With r2SCAN, we obtain for a Zn atom (neighbours O at 1.90, 1.96, 1.98 and 2.05 Å; nearest metal Zn at 3.07 Å; 2.46 Å from the defect) at interstitial H (charge +1; as a hydroxyl; nearest metals Zn at 2.5 Å, Zn at 2.5 Å, In at 2.8 Å, Zn at 3.4 Å and In at 3.5 Å) in low-density amorphous InGaZnO$_4$ (5.53 g/cm³) (remark: such values missed their lab check; a learned potential made the glass) a zinc-67 quadrupolar coupling C_Q of -18.6 MHz and an electric field gradient asymmetry parameter of 0.18.